According to DSH, AlB2GaN4 [Pm] has a calculated band gap of 5.93 eV.

At the PBEsol level, F6HgSn [R-3] (same cell size and shape as HgPbF6) shows a calculated band gap of 2.36 eV.

At the SCAN level, HgMg3Te4 [P-43m] (P = 6 GPa) shows a calculated band gap of 1.57 eV.

At the HSE06 level, GeMg4Pt2Sn [P-6m2] shows a calculated band gap of 0.00 eV.